We ran DFT (r2SCAN) on monoclinic Rb$_{2}$W$_{2}$O$_{7}$ in C2/c and found that its formation energy from the elements is -2.32 eV per atom.

We ran DFT (r2SCAN) on orthorhombic NaInSn$_{2}$ in P2$_{1}$2$_{1}$2$_{1}$ and found that its formation energy from the elements is -0.22 eV per atom.

We ran DFT (r2SCAN) on rhombohedral Al$_{3}$Si$_{2}$P$_{3}$ in R3m and found that its formation energy from the elements is -0.39 eV per atom.

We ran r2SCAN+U on triclinic Fe$_{23}$O$_{25}$ in P$\bar{1}$ and found that its formation energy from the elements is -1.46 eV per atom.

When hexagonal AlHf$_{4}$N$_{3}$ in P6$_{3}$/mmc is calculated with DFT (r2SCAN), the formation energy from the elements is -1.54 eV per atom.

When tetragonal FeNiPt$_{6}$ in P4/mmm is calculated with DFT (r2SCAN), the formation energy from the elements is -0.20 eV per atom.

We ran DFT (r2SCAN) on tetragonal Ag$_{2}$Au$_{3}$ in P4/m and found that its formation energy from the elements is -0.07 eV per atom.

We ran DFT (r2SCAN) on orthorhombic ThOs$_{2}$B$_{2}$ in Fddd and found that its formation energy from the elements is -0.57 eV per atom.

We ran DFT (r2SCAN) on triclinic Ti$_{3}$MoGa$_{2}$ in P1 (NM calculation) and found that its formation energy from the elements is -0.23 eV per atom.

When sulvanite-type Cu$_{3}$TaTe$_{4}$ is calculated with r2SCAN+rVV10, the formation energy from the elements is -0.29 eV per atom.

We ran DFT (r2SCAN) on orthorhombic MnCoAl$_{5}$ in Cmcm and found that its formation energy from the elements is -0.31 eV per atom.

When monoclinic YbNbO$_{4}$ is calculated with DFT (r2SCAN), the formation energy from the elements is -3.27 eV per atom.

When AlB2-type BaGa$_{2}$ in P6/mmm is calculated with r2SCAN+rVV10, the formation energy from the elements is -0.58 eV per atom.

When β-HgS in F$\bar{4}$3m is calculated with DFT (r2SCAN), the formation energy from the elements is -0.21 eV per atom. When HgS (F-43m) is measured, the formation enthalpy is -53.6 kJ/mol (black, cubic).

When fluorite-type GdH$_{2}$ is calculated with DFT (r2SCAN), the formation energy from the elements is -0.74 eV per atom. In experiments on GdH2 (Fm-3m), the formation enthalpy is -196.2 kJ/mol, or -0.6778 eV/atom (single crystal, 298 K).

We ran DFT (r2SCAN) on Zr3Bi in P63/mmc (no spin) and found that its formation energy from the elements is -0.23 eV per atom.